Calculated properties

LiAlTe2 (lithium aluminum ditelluride) (#156)
functional: HSE06
calculated band gap: 1.24 eV

BeAl2S4 (Fd-3m)
functional: HSEsol
volume: 16.1 Å³ per atom

AgPtF6 (P-1)
functional: HSE06
calculated least direct gap: 1.67 eV
density: 6.01 g/cm³

KHBPO5 (#9)
functional: HSE06
calculated least direct gap: 7.90 eV

HfTiC (#216)
functional: rev-vdW-DF2
density: 8.87 g/cm³
energy above competing phases: 36 meV/atom
states at Fermi level: 0.35 per eV per atom

LiFeN (#51)
functional: r2SCAN
formation energy: -0.20 eV per atom

ZnMnCrO4 (#78)
functional: r2SCAN
energy above competing phases: 23 meV/atom

RhOCl (Pmmn), orbitals: Cl O Rh
functional: r2SCAN+rVV10
share of Rh d at the bottom of a free layer's empty states: 71 %

C3S2Cl4 (#2)
functional: r2SCAN+D4
density: 2.03 g/cm³
energy above competing phases: 140 meV/atom

CeCo3Al6 (#63)
functional: r2SCAN
net magnetic moment: 0.03 μB per atom

Ag3SCl (#155)
functional: HSE06
calculated band gap: 1.53 eV

LiSi (lithium monosilicide) (#88)
functional: PBE
shear modulus: 36 GPa
Young's modulus: 87 GPa

Ga2S3 (C2/m)
functional: HSE06
calculated least direct gap: 1.64 eV
lab value: Ga2S3 (Cc): band gap 3.2 eV

Heusler Cu2MnSn
functional: r2SCAN
largest atomic moment: 3.98 μB
magnetisation: 0.81 T
size of the spin polarisation at Fermi level: 21 %
lead of parallel spins over the best other order: 78 meV per magnetic atom
lab value: ordered moment 4.1 μB (Heusler, for Mn), saturation moment per atom 1.02 μB (printed as average moment per Mn atom)

fcc gadolinium(III) hydride
functional: r2SCAN
bulk modulus: 96 GPa
lab value: bulk modulus 78 GPa (fcc metal sublattice, high-pressure phase, extrapolated to zero pressure, pressure derivative fixed at 4, equation of state fit)

Mn3Br5 (#6)
functional: PBE+U
remark: the magnetic order is undecided
net magnetic moment: 0.62 μB per atom